First-principles data

With r2SCAN+SOC, we obtain for Ba on the La site in LaNiGa3 in I4mm, tetragonal (1/5 substitution) a density of states within about 0.4 eV of the Fermi level of 0.489 states/eV per atom.
With r2SCAN+rVV10, we obtain for F on the O site (2-fold site) in Ba5V5O14 in P-3m1, trigonal (1/14 substitution) a density of states within about 0.4 eV of the Fermi level of 0.303 states/eV per atom, a spin polarisation near the Fermi level of 97.92 %, a net spin moment of the cell of 8 μB and a largest spin moment on one atom of 1.761 μB.
Calculations on Mg6Sb2N in Fm-3m with LDA yield a density of states within about 0.4 eV of the Fermi level of 0.415 states/eV per atom.
Calculations on TaV2Mn3 in P4/mmm, tetragonal with AM05 yield a density of states within about 0.4 eV of the Fermi level of 0.534 states/eV per atom.
Calculations on HfZn3Ga3 in R-3m, rhombohedral with rev-vdW-DF2 yield a density of states within about 0.4 eV of the Fermi level of 0.283 states/eV per atom.
With LDA, we obtain for a neutral Cu vacancy (site 4 of 6) in Cu9Al4 in P-43m (52-atom cell) a density of states within about 0.4 eV of the Fermi level of 0.202 states/eV per atom.
Calculations on Ti3WCo2 in P4/mmm, tetragonal with r2SCAN yield a density of states within about 0.4 eV of the Fermi level of 0.880 states/eV per atom.
With MS-B86bl, we obtain for a neutral Pt vacancy (site 2 of 4) in Ca2MgPt7P3 in I-4m2 (26-atom cell) a density of states within about 0.4 eV of the Fermi level of 0.332 states/eV per atom.